Computed values

According to DFT (PBEsol), cubic Mn3AuN (Pm-3m) has a current-weighted average electron MFP ⟨ℓ⟩ at 300 K of 6.4 nm and a net majority-spin polarisation of the electric current of 6 %.

According to DFT (PBEsol), Fe$_{3}$Ge (Pm$\bar{3}$m) has a current-weighted average electron MFP ⟨ℓ⟩ at 300 K of 13 nm and a net majority-spin polarisation of the electric current of 37 %.

According to DFT (PBEsol), Fe$_{5}$Ir (Cmmm) has a current-weighted average electron MFP ⟨ℓ⟩ at 300 K of 7.4 nm and a net majority-spin polarisation of the electric current of 20 %.

According to DFT (PBEsol), MnNi$_{7}$ (Fm$\bar{3}$m) has a current-weighted average electron MFP ⟨ℓ⟩ at 300 K of 39 nm and a net majority-spin polarisation of the electric current of 73 %.

At the DFT (PBEsol) level, MnPt$_{2}$ (I4$_{1}$/amd) shows a current-weighted average electron MFP ⟨ℓ⟩ at 300 K of 13 nm and a magnitude of the current spin polarization of 0.0 %.

According to DFT (PBEsol), Mn$_{3}$Pt (P$\bar{4}$m2) has a current-weighted average electron MFP ⟨ℓ⟩ at 300 K of 1.8 nm and a magnitude of the current spin polarization of 0.0 %.

According to DFT (PBEsol), Co8Sn (I4/mmm) has a current-weighted average electron MFP ⟨ℓ⟩ at 300 K of 27 nm and a net majority-spin polarisation of the electric current of 94 %.

At the DFT (PBEsol) level, Co$_{2}$Ni (Cmcm) shows a current-weighted average electron MFP ⟨ℓ⟩ at 300 K of 64 nm and a net majority-spin polarisation of the electric current of 93 %.

At the DFT (PBEsol) level, Ni$_{3}$Cu (R$\bar{3}$m) shows a current-weighted average electron MFP ⟨ℓ⟩ at 300 K of 56 nm and a net majority-spin polarisation of the electric current of 80 %.

According to DFT (PBEsol), LaMnSi (P4/nmm) has a current-weighted average electron MFP ⟨ℓ⟩ at 300 K of 2.5 nm and a magnitude of the current spin polarization of 0.0 %.

According to DFT (PBEsol), CaBe2Ge2-type GdIr$_{2}$Si$_{2}$ has a current-weighted average electron MFP ⟨ℓ⟩ at 300 K of 3.7 nm and a magnitude of the current spin polarization of 0.0 %.

According to DFT (PBEsol), CrRh2Se4 (C2/m) has a current-weighted average electron MFP ⟨ℓ⟩ at 300 K of 1.9 nm and a magnitude of the current spin polarization of 0.0 %.